Task: estimate the r2SCAN meta-GGA result for Be on Hf's site in HfSiO4 in I41/amd.
Answer: net atomic charge of Be from Bader analysis, defect charge state +2 1.78 e and net atomic charge of Be from Bader analysis, defect charge state -2 1.78 e